Simulation summary

r2SCAN+rVV10 gives Li5Tl4Ag4Zn2In5S20 (space group I-4) a theoretical density of 4.70 g/cm³, an energy above the convex hull of competing phases of 29 meV/atom and an atomisation energy per atom of 3.43 eV per atom.
GGA-PBEsol gives sodium metasilicate (Na₂SiO₃) (space group Cmc2₁) a formation energy per atom of -2.4 eV per atom. Measurements on Na2SiO3 (Cmc21) find a formation enthalpy of -1526 kJ/mol (298 K).
r²SCAN gives the (100) surface of Ca12Al14O33 (space group I-4) a specific surface energy of 1.2 J/m^2.
r²SCAN predicts that MgZr₂O₅ (space group C2/c) has a formation energy per atom of -3.5 eV per atom.
r²SCAN predicts that Sc₄Rh₃Sn (space group R3̄m) has a theoretical density of 6.97 g/cm³, an energy above the convex hull of competing phases of 89 meV/atom, an atomisation energy per atom of 5.36 eV per atom and an electronic density of states at the Fermi level N(EF) of 0.47 per eV per atom.
r2SCAN+rVV10 predicts that In₂AlAs₃ (space group Pmn2₁) has a mean atomic volume of 26 Å³/atom.
r²SCAN predicts that ordered AlAs₀.₅P₀.₅ (space group Pmc2₁) has a mean atomic volume of 22 Å³/atom.
r2SCAN+rVV10 gives potassium stannate (K₂SnO₃) (space group Pnma) a bulk modulus B0 of 55 GPa.